First-principles data

- NbN (Fm-3m): AM05 density of states within about 0.2 eV of the Fermi level 0.501 states/eV per atom, mean Fermi velocity 8.181 10⁵ m/s, energy relative to the wurtzite structure -255.4 meV/atom
- hexagonal Nb1 Te4 W1 (P-6m2, hexagonal): LDA density of states within about 0.2 eV of the Fermi level 0.562 states/eV per atom
- tetragonal Co1 Mn1 Ni6 (P4/mmm, tetragonal), uniaxial strain ε = +1.5% along [001]: PBE density of states within about 0.2 eV of the Fermi level 1.153 states/eV per atom, spin polarisation near the Fermi level -65.91 %, largest spin moment on one atom 3.381 μB, energy relative to the unstrained cell 1.328 meV/atom, uniaxial stress, positive in tension 2.357 GPa
- Si5C3Ge2 (R3m), at 10 GPa: PBEsol (remark: doubtful: the k-mesh, or the interpolation on it, may be too coarse) density of states within about 0.2 eV of the Fermi level 0.197 states/eV per atom